Simulation summary

At the DFT (PBEsol) level, Mg4Zn3O7 (R3m) shows a computed direct band gap of 2.293 eV.

At the EDIP (force field) level, 8H-SiC (P63mc) (-0.8% biaxial strain in the (11-20) plane) shows a strain energy Es of 2.041 meV/atom and an average in-plane normal stress (+ tensile, − compressive) of -3.964 GPa.

At the r2SCAN meta-GGA level, SrAuSn2 (Cmcm) (+2% strain applied along the [100] axis) shows a distance from Au to its farthest first-shell neighbor of 2.850 Å and an average transverse strain of -0.516 %.

At the SOGGA level, Pb2Bi2S5 (P-3m1) (P-3m1 site ordering, fraction of unlike pairs = 0%) (remark: doubtful: it includes the strain energy of another functional's geometry) shows an energy relative to the P-3m1 ordering with 29% unlike pairs of 133.9 meV/atom.

At the DFT (PBEsol) level, Au4Ga3Bi3 (P3m1) (+1% (0001) biaxial strain, out-of-plane dimension fixed) shows a computed bandgap energy of 0.00 eV.

At the r2SCAN meta-GGA level, Mn2CoGe (F-43m) (4 GPa) (remark: doubtful: the cells may be in different spin or electronic states, so their differences needn't come from the stated change) shows a volume change of -10.47 %.

At the r2SCAN meta-GGA level, Sc2NiGaO6 (R3) shows a V/N of 10.5 A^3/atom.

According to MACE-MPA-0 (machine-learned potential), Ni7Li3 (C2/m) has a polycrystalline shear modulus in the Voigt-Reuss-Hill approximation of 43.91 GPa, a Hill-averaged Young's modulus of 117.1 GPa, a νH of 0.333, a speed of sound (longitudinal, polycrystalline) of 5.213 km/s, a polycrystalline transverse sound velocity of 2.606 km/s and a Debye temperature derived from elastic moduli of 390.4 K.

At the CHGNet 0.3.0 (machine-learned potential) level, Pb2CrWO6 (Fm-3m) (+1.6% strain applied along the [110] axis) shows a V/N of 13.1 A^3/atom.

At the PET-OMat-S (machine-learned potential) level, Hf2Cu2GeSiSb2 (P-4m2) shows a polycrystalline shear modulus in the Voigt-Reuss-Hill approximation of 37.68 GPa, a Hill-averaged Young's modulus of 100.8 GPa, an elastic stiffness constant C11 of 163.8 GPa, an elastic stiffness constant C12 of 87.02 GPa, an elastic stiffness constant C13 of 82.57 GPa and an elastic stiffness constant C33 of 117.6 GPa.

According to r2SCAN meta-GGA, MgRhNiIn (F-43m) has a mean density of states in a window of roughly ±0.2 eV centred on EF of 0.533 states/eV per atom and an average electron speed at the Fermi level of 4.591 10⁵ m/s.

According to r2SCAN meta-GGA, MoIrNi (P21/m) has a V/N of 13.4 A^3/atom.

At the evGW0@PBEsol level, C8H4N2S2 (P21/c) shows a computed direct band gap of 5.191 eV.

At the SevenNet-0 (machine-learned potential) level, PdNiCuSb (Pmmm) shows an E_form of -0.19 eV atom⁻¹.

According to DFT-LDA, HfTi3Sn2 (P3m1) has a mean density of states in a window of roughly ±0.4 eV centred on EF of 0.917 states/eV per atom.

At the r2SCAN+D3(BJ) level, C4H5NO4S (P-1) (+3% (001) biaxial strain) shows a computed direct band gap of 4.032 eV.